Compound  Space group  Functional  Theoretical direct band gap [eV]  Theoretical band-gap energy (incl. SOC) [eV]
tetragonal Sr2BiNbO6  P4mm  r²SCAN  2.65  1.94
monoclinic Na2Si3O7  P21/c  HSE06  6.17  6.14